First-principles data

Q: What does r²SCAN+D3(BJ) give for HfVSe3Te [Pm]?
A: The density of states within about 0.4 eV of the Fermi level is 0.401 states/eV per atom, the spin polarisation near the Fermi level is 62.97 % and the largest spin moment on one atom is 1.585 μB.

Q: What does r²SCAN give for a lead dopant on an aluminum site (next to 6 Al, 2 Pt and 6 Rh) in Al6PtRh5 [C2/m] (1/18 substitution)?
A: The substitution energy is 3.85 eV.